First-principles data

[AM05] Ag, rhenium on a lattice site, 1 out of 27 (remark: doubtful: it includes the strain energy of another functional's geometry): substitution energy = 3.5 eV